formula & symmetry & method & ionization potential [eV] \\
\hline
SrPbTe$_{2}$(110) & P4/mmm & r2SCAN+rVV10 & 4.67 \\